Simulation summary

* K2YbMoO4(PO4) (Ibca): r2SCAN meta-GGA other spins edge below the valence band top 0.25 eV, other spins edge above the conduction band bottom 3.05 eV